DFT results

compound & symmetry & functional & remark & energy of mixing from BeCd4Te5 and BeHg4Te5 in the I-4 structure [meV/atom] \\
\hline
BeCd2Hg2Te5 & P1 & WC & doubtful: it includes the strain energy of another functional's geometry & 1.640 \\